Calculated properties

formula	case	theory	remark	lowest-formation-energy charge state across the whole amorphous InGa₃Zn₂O₈ band gap [e]
oxygen-vacancy–hydrogen complex near the interface of an amorphous HfO₂ film on amorphous InGa₃Zn₂O₈	1.0 Å from interface 1 on the amorphous HfO₂ side	DFT-HSE06	one site in one model; shallow levels aren't counted; the passivant doesn't stay bonded at the defect; includes a wider rearrangement of the stack	3
vacant O site near the boundary between non-crystalline Al₂O₃ and non-crystalline InGa₃Zn₂O₈	distance to interface 2 = 0.8 Å, in a-InGa₃Zn₂O₈, nearest neighbors 1 × Al, 2 × Ga	DFT-HSE06	one site in one model; shallow levels aren't counted; a lower structure may be missing	2